[RPBE] H diffusion along the Rh(111)/β-Si3N4(0001) coincidence interface, 25:3 coincidence cell, rotation angle 30°, Si3N4 strained by 2% and 2% (remark: the same calculation in r2SCAN missed its lab check; an idealized interface): energy of substitutional H relative to the lowest-energy H configuration there = 0.91 eV, excess energy of H on an interstitial site over the most favorable H configuration there = 0.00 eV
[r²SCAN] diffusion of H along a Σ9 (114)[1-10] symmetrical tilt grain boundary in body-centred cubic W (remark: this method missed its lab check): energy of substitutional H relative to the lowest-energy H configuration there = 1.99 eV, excess energy of H on an interstitial site over the most favorable H configuration there = 0.00 eV